Calculated properties

## alpha-cristobalite SiO2 (101) surface carrying 4.9 × 10¹⁴ single silanols/cm², band of the Si-O stretch of OH bonded to Si (mixed with the bend of OH bonded to Si; motion of the slab's own bonds; the lower in wavenumber of 2 such; 2 modes per cell) at the reacting site before the step O-MoCl4* + BEt3 → O-MoEtCl3* + BEt2Cl (earlier: MoCl5 binds at O-H and loses Cl as HCl), 1.6 nm² cell
r2SCAN+rVV10 results
remark: not checked against measurements
IR intensity per cell with the field normal to the surface: 32 km/mol

## hydroxylated α-Al2O3(0001) with a bridging OH density of 15.3 nm⁻², band of the symmetric C-H stretch of CH3 bonded to C (one mode per cell) at the reacting site after the step O-SiMe3* + ZnEt2 → O-ZnEt* + SiMe3Et (earlier: SiMe3(NMe2) binds at O-H and loses NMe2 as HNMe2), 1.4 nm² cell
PBEsol results
remark: not checked against measurements; another conformer than in r2SCAN+rVV10; the product may have lower forms; rough, from few k-points
infrared band strength per cell, summed over the two in-plane axes: 70 km/mol

## clean Mo(110), band of the C-H stretch of CH2 bonded to C and two Mo (the lower in wavenumber of 2 such; one mode per cell) at the reacting site after the step Et* → CH2=CH2* + H* (earlier: Et is adsorbed alone), 1.1 nm² cell
r2SCAN+rVV10 results
remark: not checked against measurements; the product may have lower forms
IR intensity per cell with the field normal to the surface: 0.1 km/mol

## OH–Si(111) with one OH on every atop site, band of the bend of OH bonded to Si (4 modes per cell) at the reacting site after the step O-H* + SiMe3(NMe2) → O-SiMe3* + HNMe2, 1.2 nm² cell
rev-vdW-DF2 results
remark: not checked against measurements; an idealized termination; the product may have lower forms
IR intensity per cell with the field normal to the surface: 82 km/mol

## amorphous InGaZnO4 surface model (OH coverage = 6.9 nm⁻²), band of the Ga-O stretch of OH bonded to Ga (the lower in wavenumber of 2 such; one mode per cell) at the reacting site before the step O-H* + TiCl4 → O-TiCl3* + HCl, 1.2 nm² cell
PBEsol results
remark: not checked against measurements; one small patch, and a learned potential made the glass; rough, from few k-points
infrared band strength per cell, summed over the two in-plane axes: 3.0 km/mol

## (0001) surface of β-Si3N4 bearing 6.0 NH2 and 6.0 NH per square nanometer, band of the N-H stretch of weakly hydrogen-bonded NH2 bonded to Hf and Si (the lower in wavenumber of 2 such; one mode per cell) at the reacting site after the step N-H* + HfBr4 → N-HfBr3* + HBr, 1.5 nm² cell
PBEsol results
remark: not checked against measurements; the product may have lower forms; rough, from few k-points
infrared band strength per cell, summed over the two in-plane axes: 68 km/mol

## clean Ir(111), band of the antisymmetric Pt-C stretch of CH3 bonded to Pt (one mode per cell) at the reacting site after the step Pt(MeCp)Me3 → Pt(MeCp)Me2* + Me*, 1.0 nm² cell
rev-vdW-DF2 results
remark: not checked against measurements; other bonds also changed, which the equation doesn't show; the product may have lower forms
IR intensity per cell with the field normal to the surface: 0.2 km/mol

## bare Ru(0001), band of the bend of SiH bonded to three Ru (2 modes per cell) at the reacting site before the step SiH2* → SiH* + H* (earlier: SiH4 dissociates at its bond to H, then the fragment gives H to the face), 1.0 nm² cell
rev-vdW-DF2 results
remark: not checked against measurements; one H had left the Si atom beforehand, which the equation doesn't show
IR intensity per cell with the field normal to the surface: 0.0 km/mol